crystal, symmetry, case, functional, result
triclinic P3PbSbSn2Zn, P1, -, HSE, calculated lowest direct bandgap 1.115 eV; direction-averaged hole mass mh (harmonic mean) 0.367 m_0
titanite-type CaGe2O5, C2/c, "-3% uniaxial strain along [010], other dimensions held", r²SCAN, calculated lowest direct bandgap 3.795 eV